Calculated properties

RPBE//rev-vdW-DF2 gives the dissociation step AlH3(N(CH3)3)(ad) → AlH3(ad) + N(CH3)3(ad) on the Al-terminated Ni2Al3(10-11) slab (remark: this method puts whole depositions too far uphill) a ΔE_rxn (species adsorbed separately) of 0.14 eV.
ωB97M-V//r²SCAN+rVV10 gives the reaction Ga(SCH3)* + CH3SH(g) → Ga(SCH3)2* + H* (on O) at a top Ga atom (originally bonded to 3 O) on clean (010) facet of β-Ga2O3 (1.37 nm² supercell) (remark: not checked against measurements; a state may be metastable; the surface is metastable, as it has a lower form) a reaction energy for uptake of the ligand of -2.74 eV.